- strontium cobalt zirconium nitride SrCoZr$_2$N$_4$ in Cmcm: r²SCAN average QTAIM atomic volume of Sr 16.0 Å3, average QTAIM atomic volume of Co 9.5 Å3, average QTAIM atomic volume of Zr 11.0 Å3, average QTAIM atomic volume of N 14.1 Å3
- chromium rhodium arsenide CrRh$_5$As in P4/mmm: r²SCAN average QTAIM atomic volume of Cr 9.6 Å3, average QTAIM atomic volume of Rh 15.5 Å3, average QTAIM atomic volume of As 13.6 Å3
- CaLaCrTaO6 in Pc: r2SCAN+U average QTAIM atomic volume of Ca 11.9 Å3, average QTAIM atomic volume of La 17.9 Å3, average QTAIM atomic volume of Cr 10.1 Å3, average QTAIM atomic volume of Ta 8.9 Å3, average QTAIM atomic volume of O 13.3 Å3
- MgAu$_6$Ga intermetallic in P4/mmm: r²SCAN average QTAIM atomic volume of Mg 5.6 Å3, average QTAIM atomic volume of Au 19.9 Å3, average QTAIM atomic volume of Ga 13.4 Å3
- Fr2LiYBr6 in Fm-3m: r2SCAN+rVV10 average QTAIM atomic volume of Fr 42.1 Å3, average QTAIM atomic volume of Li 4.0 Å3, average QTAIM atomic volume of Y 14.5 Å3, average QTAIM atomic volume of Br 38.7 Å3
- lithium lanthanum germanide Li$_8$La$_7$Ge$_{10}$ in Cmmm: r²SCAN average QTAIM atomic volume of Li 3.6 Å3, average QTAIM atomic volume of La 24.4 Å3, average QTAIM atomic volume of Ge 34.1 Å3
- YAu$_2$Ga$_4$ intermetallic in Pnma: r²SCAN average QTAIM atomic volume of Y 15.8 Å3, average QTAIM atomic volume of Au 24.3 Å3, average QTAIM atomic volume of Ga 16.2 Å3
- SrMg$_2$PtZn intermetallic in I4mm: r²SCAN average QTAIM atomic volume of Sr 20.0 Å3, average QTAIM atomic volume of Mg 8.7 Å3, average QTAIM atomic volume of Pt 42.5 Å3, average QTAIM atomic volume of Zn 34.5 Å3
- Ca2N2F in C2/c: r²SCAN average QTAIM atomic volume of Ca 12.9 Å3, average QTAIM atomic volume of N 15.3 Å3, average QTAIM atomic volume of F 17.3 Å3
- C16H15F3N2S in P-1: r2SCAN+rVV10 average QTAIM atomic volume of C 10.0 Å3, average QTAIM atomic volume of H 6.1 Å3, average QTAIM atomic volume of N 13.0 Å3, average QTAIM atomic volume of S 30.6 Å3, average QTAIM atomic volume of F 15.4 Å3
- magnesium zirconium nickel antimonide MgZrNi$_2$Sb$_2$ in I-42d: r²SCAN average QTAIM atomic volume of Mg 6.0 Å3, average QTAIM atomic volume of Zr 14.7 Å3, average QTAIM atomic volume of Ni 17.1 Å3, average QTAIM atomic volume of Sb 28.7 Å3
- Sr2Mg3 in Fdd2: r²SCAN average QTAIM atomic volume of Sr 26.4 Å3, average QTAIM atomic volume of Mg 41.5 Å3